DFT results

When La3LuAl4O12 (Im-3m, No. 229) is calculated with AM05 (remark: doubtful), the mh* (harmonic average over directions) is 0.849 m₀.
We ran HSE06 on Ag2SiSe3 (Cmc21, No. 36) and found that its ΔHf is -0.4 eV/atom.
We ran HSE06 on La6Ni4N6SbP3 (Amm2, No. 38) and found that its volume per atom is 16 Å³ per atom.
We ran LDA on Nb4Cr4CN3 (Amm2, No. 38) and found that its density of states within about 0.4 eV of the Fermi energy is 0.425 states/eV per atom.
When CoPt2Ni3 (P-3m1, No. 164) is calculated with LDA (remark: doubtful: it includes the strain energy of another functional's geometry), the ΔHf is 0.1 eV/atom.
When the (0001) rhombohedral nickel subselenide surface (slab thickness = 9.5 Å) is calculated with PBEsol+DMFT, the largest local d moment surviving at long times in the paramagnet is 0.252 μ_B, the maximum instantaneous local moment of a d shell is 1.051 μ_B and the ratio of the quasiparticle effective mass to the band mass is 1.800.
When a freestanding sheet of Hf2PtSe4Te2 (Cm, No. 8) (N = 2 layers) is calculated with r2SCAN+D3(BJ), the cleavage energy is 0.4 J m-2.
When the (100) LiSbS surface (P21/m, No. 11) (slab thickness = 8.8 Å) is calculated with r2SCAN+D4 (remark: doubtful: it includes the strain energy of another functional's geometry), the surface formation energy is 0.3 J m-2.